Calculated properties

rev-vdW-DF2 run on the reaction Al(CH3)3* → Al(CH3)2* + CH3* on Al/Sc-terminated Al3Sc(111) precovered with 8.6 Cl per nm², 1.16 nm² cell (remark: this method missed its lab check on clean surfaces' barriers; the layer rearranges into a higher form than its reference, and a lower one may exist) finished: reverse barrier height, Eb,rev, from products at infinite separation on the surface = 1.58 eV
ωB97M-V/SMD//B3LYP-D4 run on SiON wet-etch step in which HF cleaves the Si-O bond of the model cluster Si(OH)3-OSi(NH2)3 in water, with 3 extra explicit water molecules and 1 M etchant, via an associative route (remark: this method missed its lab check) finished: gas-phase ΔEel part of the activation Gibbs energy at 25 °C = 62.5 kJ mol⁻¹, implicit solvation contribution to the free energy barrier at 25 °C = -26.4 kJ mol⁻¹, ΔZPE term of the free-energy barrier ΔG‡ at 25 °C = 3.6 kJ mol⁻¹, thermal correction to ΔH‡ at 25 °C (ZPE not included) = -2.4 kJ mol⁻¹, -TΔS term in the Gibbs free energy barrier at 25 °C = 4.8 kJ mol⁻¹
hybrid DFT (HSE06) run on silicon vacancy (V_Si) in the vicinity of the Si(001)-Si2N2O interface, site coordinated to 4 Si in the Si layer, 3.5 Å from interface 2, Fermi level at the top of the Si valence band, with respect to elemental Si (remark: one site in one model; includes a wider rearrangement of the stack; the carrier is trapped on other atoms nearby; not checked against measurements) finished: ΔEf, charge state -1 = 3.39 eV
LAK run on N_O substitutional defect in an Pt(111)/amorphous HfO2/Pt(111) metal-insulator-metal stack, in a-HfO2, 8.9 Å from the outermost atomic plane of the electrode at interface 1, coordinated by 4 Hf, 9.9×10¹³ cm⁻² (remark: one site in one model; includes a false magnetism of the electrode) finished: defect charge state with EF aligned to the electrode Fermi level = -1 e, defect-to-electrode electron transfer (Bader charge analysis) = -0.43, Bader charge on N = -1.80 e
r²SCAN+rVV10 run on La/Mo co-substituted HfO2 (monoclinic, P21/c) with cation fractions of 12.5% and 6.25%, respectively, fully relaxed, single Hf26La4Mo2O64 SQS (remark: the monoclinic phase is strongly distorted) finished: mean static dielectric constant at fixed strain = 28.5, lowest principal clamped static permittivity ε^S = 18.2, intermediate principal static dielectric constant (strain-clamped) = 29.1, maximum principal value of the clamped static dielectric tensor (constant strain) = 38.2
rev-vdW-DF2 run on reaction Ni(dmap)2* → Ni(CH3N(CH3)CH2C(CH3)O)(dmap)* + H* on Ni/Si-terminated NiSi(111) precovered with 3.9 I per nm², 1.54 nm² cell, dmap: 1-dimethylamino-2-propoxide (remark: the saddle has no imaginary mode on a rigid slab) finished: stretched C-H bond length in the TS geometry (bond breaking) = 2.59 Å, net atomic Bader charges summed over the adsorbate in the transition state = -1.71 e, ZPE correction to Ea,fwd = -0.24 eV
RPBE-D3//r²SCAN+rVV10 run on MgCp2 adsorbed on GaN(0001), with OH on three in four of the top Ga atoms and H2O on the rest, associative (non-dissociative) adsorption at 0.95 nm⁻² (remark: not checked against measurements; partly dissociated, with a bond stretched by over 18%; the gap nearly closes, so it's sensitive to the cell and method; the slab has an unscreened polarization field; the surface is metastable, as it has a lower form; a bond of the surface opens) finished: E_ads (negative for stable adsorption) = -1.02 eV
harmonic transition-state theory on rev-vdW-DF2 run on the reaction AlH(CH3)2Cl* + NiCl* → Al(CH3)2Cl* + NiHCl* on Al-terminated NiAl(100) (remark: this method missed its lab check on barriers; a bond is so stretched that an adsorbate may be little more than its pieces; further bonds break past the saddle) finished: log10 of the forward reaction rate per site in s⁻¹ at unit coverages and 200 °C = 5.8, log10 of the forward reaction rate per site in s⁻¹ at unit coverages and 300 °C = 7.3, log10 of the forward reaction rate per site in s⁻¹ at unit coverages and 400 °C = 8.3